Computed values

[Ba(C₄H₄O₆)(OH)(H₂O)₅]⁻(aq), distorted dodecahedral, singlet, ligand bound by 2 carboxyl O, protonated at alcohol O ×2; ligand, in any protonation state: L-tartrate | B3LYP-D4/C-PCM with no outer waters | shortest bond length from Ba to the ligand's carboxyl O 2.749 Å | longest bond length from Ba to the ligand's carboxyl O 2.889 Å | bond length from Ba to hydroxide 2.635 Å | shortest bond length from Ba to water 2.810 Å | longest bond length from Ba to water 3.006 Å